Crystal, Symmetry, Functional, Result
CaAg2Ga, Pnma, r2SCAN, gallium electric field gradient (Vzz) 4.87 ×10²¹ V/m²; Ga quadrupolar asymmetry parameter ηQ 0.03; magnitude of CQ(Ga) 20.1 MHz; highest zero-field quadrupole resonance frequency of the Ga nuclei 10.1 MHz
orthorhombic Rh5CoSc6, No. 65, r2SCAN, cobalt electric field gradient (Vzz) -0.61 ×10²¹ V/m²; Co quadrupolar asymmetry parameter ηQ 0.29; magnitude of CQ(Co) 6.18 MHz; highest zero-field quadrupole resonance frequency of the Co nuclei 1.31 MHz
orthorhombic RhRu3Y4, No. 47, r2SCAN, rhodium electric field gradient (Vzz) 2.10 ×10²¹ V/m²; Rh quadrupolar asymmetry parameter ηQ 0.20
monoclinic RuLaP2, No. 11, r2SCAN, lanthanum electric field gradient (Vzz) -9.64 ×10²¹ V/m²; La quadrupolar asymmetry parameter ηQ 0.60; magnitude of CQ(La) 48.0 MHz; highest zero-field quadrupole resonance frequency of the La nuclei 9.90 MHz; ruthenium electric field gradient (Vzz) 4.45 ×10²¹ V/m²; Ru quadrupolar asymmetry parameter ηQ 0.07
Rb4YAc3Se8, R-3m, r²SCAN+rVV10, yttrium electric field gradient (Vzz) 1.20 ×10²¹ V/m²; Y quadrupolar asymmetry parameter ηQ 0.00; actinium electric field gradient (Vzz) 12.8 ×10²¹ V/m²; Ac quadrupolar asymmetry parameter ηQ 0.36
MnP-type FeAs, Pnma, r2SCAN, iron electric field gradient (Vzz) -2.28 ×10²¹ V/m²; Fe quadrupolar asymmetry parameter ηQ 0.85; arsenic electric field gradient (Vzz) -6.81 ×10²¹ V/m²; As quadrupolar asymmetry parameter ηQ 0.24; magnitude of CQ(As) 51.2 MHz; highest zero-field quadrupole resonance frequency of the As nuclei 25.9 MHz
KSrBe2(BO3)2F, P63/m, r2SCAN, potassium electric field gradient (Vzz) -1.35 ×10²¹ V/m²; K quadrupolar asymmetry parameter ηQ 0.00; magnitude of CQ(K) 1.97 MHz; highest zero-field quadrupole resonance frequency of the K nuclei 0.986 MHz; strontium electric field gradient (Vzz) -7.35 ×10²¹ V/m²; Sr quadrupolar asymmetry parameter ηQ 0.00
monoclinic titanium pyroarsenate (TiAs2O7), No. 15, r2SCAN, titanium electric field gradient (Vzz) -1.54 ×10²¹ V/m²; Ti quadrupolar asymmetry parameter ηQ 0.79; magnitude of CQ(Ti) 9.21 MHz; highest zero-field quadrupole resonance frequency of the Ti nuclei 1.84 MHz; arsenic electric field gradient (Vzz) 9.86 ×10²¹ V/m²; As quadrupolar asymmetry parameter ηQ 0.20
scheelite-type yttrium vanadate, -, r2SCAN, oxygen electric field gradient (Vzz) 3.09 ×10²¹ V/m²; O quadrupolar asymmetry parameter ηQ 0.58; magnitude of CQ(O) 1.91 MHz; highest zero-field quadrupole resonance frequency of the O nuclei 0.543 MHz
LaMoO4F, P21/c, r2SCAN, lanthanum electric field gradient (Vzz) 9.15 ×10²¹ V/m²; La quadrupolar asymmetry parameter ηQ 0.96; magnitude of CQ(La) 45.6 MHz; highest zero-field quadrupole resonance frequency of the La nuclei 8.79 MHz; molybdenum electric field gradient (Vzz) 4.30 ×10²¹ V/m²; Mo quadrupolar asymmetry parameter ηQ 0.96
monoclinic MnP4O11, No. 14, r²SCAN+U, manganese electric field gradient (Vzz) -0.68 ×10²¹ V/m²; Mn quadrupolar asymmetry parameter ηQ 0.95; magnitude of CQ(Mn) 5.45 MHz; highest zero-field quadrupole resonance frequency of the Mn nuclei 1.45 MHz
monoclinic Sc2USr3As6, No. 12, r²SCAN+rVV10, scandium electric field gradient (Vzz) 0.24 ×10²¹ V/m²; Sc quadrupolar asymmetry parameter ηQ 0.10; magnitude of CQ(Sc) 1.29 MHz; highest zero-field quadrupole resonance frequency of the Sc nuclei 0.276 MHz
tetragonal InY2LaC, No. 123, r2SCAN, indium electric field gradient (Vzz) 3.85 ×10²¹ V/m²; In quadrupolar asymmetry parameter ηQ 0.00; magnitude of CQ(In) 71.9 MHz; highest zero-field quadrupole resonance frequency of the In nuclei 12.0 MHz; carbon electric field gradient (Vzz) -0.30 ×10²¹ V/m²; C quadrupolar asymmetry parameter ηQ 0.00
monoclinic C5H10F2N2, No. 15, r²SCAN+rVV10, nitrogen electric field gradient (Vzz) -11.8 ×10²¹ V/m²; N quadrupolar asymmetry parameter ηQ 0.07; magnitude of CQ(N) 5.83 MHz; highest zero-field quadrupole resonance frequency of the N nuclei 4.48 MHz; fluorine electric field gradient (Vzz) 26.2 ×10²¹ V/m²; F quadrupolar asymmetry parameter ηQ 0.04
hexagonal AuCuCa2P2, No. 187, r2SCAN, calcium electric field gradient (Vzz) -0.28 ×10²¹ V/m²; Ca quadrupolar asymmetry parameter ηQ 0.00; magnitude of CQ(Ca) 0.273 MHz; highest zero-field quadrupole resonance frequency of the Ca nuclei 0.058 MHz; copper electric field gradient (Vzz) 9.35 ×10²¹ V/m²; Cu quadrupolar asymmetry parameter ηQ 0.00
LaRu2SnP, P4/nmm, r2SCAN, phosphorus electric field gradient (Vzz) -3.38 ×10²¹ V/m²; P quadrupolar asymmetry parameter ηQ 0.00
orthorhombic In2PtSr, No. 63, r2SCAN, strontium electric field gradient (Vzz) 6.96 ×10²¹ V/m²; Sr quadrupolar asymmetry parameter ηQ 0.76; magnitude of CQ(Sr) 51.3 MHz; highest zero-field quadrupole resonance frequency of the Sr nuclei 8.13 MHz; indium electric field gradient (Vzz) 9.11 ×10²¹ V/m²; In quadrupolar asymmetry parameter ηQ 0.26
Fe3Ga, I4/mmm, r2SCAN, gallium electric field gradient (Vzz) 0.61 ×10²¹ V/m²; Ga quadrupolar asymmetry parameter ηQ 0.00; magnitude of CQ(Ga) 2.53 MHz; highest zero-field quadrupole resonance frequency of the Ga nuclei 1.27 MHz
rhombohedral AlIr4Mg3Y16, No. 160, r2SCAN, magnesium electric field gradient (Vzz) -0.26 ×10²¹ V/m²; Mg quadrupolar asymmetry parameter ηQ 0.90; magnitude of CQ(Mg) 1.23 MHz; highest zero-field quadrupole resonance frequency of the Mg nuclei 0.332 MHz; aluminum electric field gradient (Vzz) 0.23 ×10²¹ V/m²; Al quadrupolar asymmetry parameter ηQ 0.00
Cr3GaC, Cmcm, r2SCAN, gallium electric field gradient (Vzz) 7.31 ×10²¹ V/m²; Ga quadrupolar asymmetry parameter ηQ 0.52; magnitude of CQ(Ga) 30.2 MHz; highest zero-field quadrupole resonance frequency of the Ga nuclei 15.8 MHz; carbon electric field gradient (Vzz) 0.77 ×10²¹ V/m²; C quadrupolar asymmetry parameter ηQ 0.56
triclinic C13H21NO2, No. 2, r²SCAN+rVV10, nitrogen electric field gradient (Vzz) 3.11 ×10²¹ V/m²; N quadrupolar asymmetry parameter ηQ 0.53; magnitude of CQ(N) 1.54 MHz; highest zero-field quadrupole resonance frequency of the N nuclei 1.36 MHz
monoclinic lithium triniobate (LiNb3O8), No. 14, r2SCAN, lithium electric field gradient (Vzz) 0.034 ×10²¹ V/m²; Li quadrupolar asymmetry parameter ηQ 0.74; magnitude of CQ(Li) 0.033 MHz; highest zero-field quadrupole resonance frequency of the Li nuclei 0.018 MHz
MnSeS, R3m, r²SCAN+rVV10, sulfur electric field gradient (Vzz) -2.11 ×10²¹ V/m²; S quadrupolar asymmetry parameter ηQ 0.07; magnitude of CQ(S) 3.54 MHz; highest zero-field quadrupole resonance frequency of the S nuclei 1.77 MHz
orthorhombic TiCrNiS4, No. 74, r2SCAN, nickel electric field gradient (Vzz) 9.26 ×10²¹ V/m²; Ni quadrupolar asymmetry parameter ηQ 0.83; magnitude of CQ(Ni) 36.3 MHz; highest zero-field quadrupole resonance frequency of the Ni nuclei 20.1 MHz; chromium electric field gradient (Vzz) 1.12 ×10²¹ V/m²; Cr quadrupolar asymmetry parameter ηQ 0.80